Computed values

MnGeTe3 in R-3, sheet, 2 layers / HSE12 / maximum site-projected spin moment: 4.519 μB
Ba$_{2}$IrBiN in P4/mmm, Ru$_{\mathrm{Ir}}$, 1 of 6 replaced / DFT (r2SCAN) / cell parameter a: 6.158 Å / c-axis length: 3.730 Å / average distance from the impurity site to the 2 nearest atoms: 1.871 Å / relative change in mean atomic volume: -0.162 %
CuV$_{2}$F$_{12}$ in P-1, two-dimensional (2D) nanosheet, 1 layer thick / r2SCAN+D3(BJ) / formation energy: -2.68 eV atom⁻¹
(110)-oriented Rh$_{7}$In$_{3}$ surface in C2/m, 7.7 Å slab / DFT (r2SCAN) / average DOS within approximately ±0.2 eV of the Fermi level: 1.000 states/eV per atom
TiMo$_{3}$S$_{7}$Te in P3m1 / HSE12 / maximum site-projected spin moment: 0.599 μB
germanium(IV) selenide in I-42d, W$_{\mathrm{Ge}}$, 1 of 10 replaced / r2SCAN+D3(BJ) / energy of substitution: 1.22 eV
6H-Ba$_{4}$Ta$_{2}$O$_{9}$ in P6$_{3}$/m / BLYP (remark: doubtful: it includes the strain energy of another functional's geometry) / formation energy: -3.14 eV atom⁻¹
Ga$_{2}$NP in Cm, Ga$_{\mathrm{P}}$[0] (site 2 of 2), 32-atom supercell, elemental reference states / r2SCAN+D3(BJ) (remark: doubtful: it includes the strain energy of another functional's geometry) / E$_{f}$: 2.47 eV